First-principles data

In6Te3Se2S in Cm, monoclinic | HSE06 (remark: doubtful: it includes the strain energy of another functional's geometry) | energy relative to the composition-weighted average of In6Se5S and In6Te5S in their Cm forms: 6.067 meV/atom